Computed values

interstitial O near the interface of SiO2 on Si0.5Ge0.5(001) strained to Si, depth 0.8 Å in Si0.5Ge0.5 (interface 2), 2-fold Si coordination for q = 0, 2-fold for q = -2 by DFT-r2SCAN (remark: one site in one model; one charge is only metastable; its rebonding leaves an atom further out short of a bond; its depth differs with its charge; the same calculation in HSE06 missed its lab check) => E(-1/-2) − EV, with EV of Si0.5Ge0.5 0.62 eV